Computed values

Formula; Space group; System; Theory; Remark; V/N [Å^3/atom]
Ca4Bi6O13; Amm2; -; MACE-MPA-0 (machine-learned potential); -; 16.9
AgRhCo4Al6; I4/mmm; -; r2SCAN meta-GGA; -; 12.4
Mn3N; P6322; -; PET-OMat-S (machine-learned potential); not the ground state; 10.1
LuCuO2; R-3m; +1% isotropic strain within the (10-10) plane; r²SCAN+D3(BJ)-ATM; -; 14.5
Ru2CuAl3; Cmmm; -; HSE06 hybrid DFT; -; 13.1
TaVMoIr; F-43m; -; DFT (PBEsol); -; 14.9
Hf3WAl2; P-3m1; -; DFT (PBEsol); -; 18.1
MgBeZn2Te4; R3m; -; DFT (PBEsol); -; 27.7
Li2MgH4; I4/mmm; -; HSE06 hybrid DFT; -; 10.3
Ba2MgS2Br2; I4/mmm; +1% biaxial strain in the (100) plane; DFT (PBEsol); -; 28.7
V4NiPd; Cmmm; -; r2SCAN meta-GGA; -; 12.9
zinc-blende Si0.5Ge0.5; -; +1% isotropic strain within the (110) plane; Tersoff (force field); -; 21.6
ordered Cd0.5Hg0.5BiAs; Pm; -; optB86b-vdW; -; 27.2
V6Pd2CuAu; Amm2; under uniaxial strain of -1% in the [001] direction; SevenNet-0 (machine-learned potential); -; 13.9
TeSe2; C2; under uniaxial strain of +0.8% in the [010] direction; HSE06+D3; -; 30.6
Zn4OTe3; P-43m; -; vdW-DF3-opt2; -; 23.4
Ba2CaZn; Cmm2; -; r²SCAN+SOC; -; 43.0
Ba2CoO3; Immm; -; HSE06 hybrid DFT; doubtful; 16.7
Nb3SeS8; C2/m; -; HSE06+D3(BJ); -; 18.5
Pb3Sn2SeTe4; R-3m; +1.6% isotropic strain within the (11-20) plane; r2SCAN meta-GGA; -; 33.4
NaMg2InSeS3; Cm; -; DFT (PBEsol); -; 25.2
TiTaCu2Ge4; P4mm; -; PET-OMat-S (machine-learned potential); -; 15.3
Pd7Ni; Fm-3m; -; MACE-MPA-0 (machine-learned potential); -; 14.9
Pb4PBiO; I4mm; -; r2SCAN meta-GGA; -; 27.9